r2SCAN+rVV10 run on Ba1 Se2 Zn1 (P3m1, trigonal), external pressure of 1 GPa finished: theoretical band gap = 0.90 eV